Crystal; Space group; Functional; Remark; Result
CdBaNa2P2; Pmc2_1; r²SCAN+rVV10; -; heat of formation -0.72 eV atom⁻¹
Th2Te2O14S2; P2_1/c; r²SCAN; -; "theoretical density 5.73 g/cc; E_hull (compound itself excluded from the hull) 16 meV atom⁻¹; cohesive energy (E_coh) 5.32 eV atom⁻¹"
Al3ZnHf2; R-3m; r²SCAN; -; V/N 16.8 Å3/atom
MnBe2O3; Pbca; r²SCAN+U+rVV10; the magnetic order is undecided; magnetic moment per atom 0.00 μB/atom
BeLi2CO4; I-4; HSE06; -; calculated VBM–CBM gap 9.08 eV
SnLa2S5; Pbam; G₀W₀@r²SCAN; -; "smallest vertical quasi-particle gap at the G₀W₀ level with an r²SCAN reference 0.86 eV; G₀W₀/r²SCAN gap difference E_g(direct) − E_g(fundamental) 0.15 eV"
Fe4K3S6; C2/m; r²SCAN; -; V/N 22.5 Å3/atom
Ta2Mn4O9; P-3c1; r²SCAN+U; -; magnetic moment per atom 0.00 μB/atom
VCaSrO4; I4mm; r²SCAN+U; -; "maximum atomic magnetic moment μ_max 0.75 Bohr magnetons; magnetisation μ_0M 0.00 T; energy gain of the FM state over the most stable alternative spin configuration -71 meV per magnetic atom"
AgLiS; P4/nmm; r²SCAN; -; V/N 17.4 Å3/atom
trirutile-type Al2TeO6; -; diffusion Monte Carlo on cohesion (with LDA's fixed nodes, against r²SCAN); -; ΔE_coh (DMC − DFT) -0.12 eV atom⁻¹
Ga4SeS5; P1; r²SCAN; -; r2SCAN high-frequency relative permittivity 5.81
WTe2; R3m; r²SCAN+D4; -; magnetic moment per atom 0.00 μB/atom
Rh2LaGe2; I4/mmm; PBE; -; magnetic moment per atom 0.00 μB/atom
LiLaC2N4; C2/c; HSE06; -; calculated minimum direct band gap 3.99 eV
MoCu2Se4; I-42m; PBE; -; magnetic moment per atom 0.00 μB/atom